r2SCAN+rVV10 run on a-SiO2 with a surface OH coverage of 4.1 per nm², reaction Mo(CO)6 → Mo(CO)5* + CO at a full inhibitor layer of octylphosphonic acid (bound by OctPO3H2 + OH* → PC8H18O3* + H2O; 4.1 per nm²), less one molecule per cell,, 1.45 nm² of surface per supercell (remark: an unconfirmed saddle; one patch of a glass that a learned potential made; the reference layer relaxed to a lower form; the slab has a lower form) finished: length of the reacting Mo–O bond in the transition-state structure = 2.89 Å, length of the reacting Mo–C bond in the transition-state structure = 3.04 Å
r2SCAN+rVV10 run on a-Al2O3 with a surface OH coverage of 7.2 per nm², reaction [C8H11O2Si]* + Mo(CO)6 → [C8H11O2Si]Mo(CO)5* + CO at a full inhibitor layer of trimethoxy(phenyl)silane (bound by SiPh(OMe)3 + H* → SiC8H11O2* + CH4O; 1.8 per nm²), 1.11 nm² of surface per supercell (remark: one patch of a glass that a learned potential made; the slab has a lower form) finished: length of the reacting Mo–O bond in the transition-state structure = 2.79 Å, length of the reacting Mo–C bond in the transition-state structure = 2.85 Å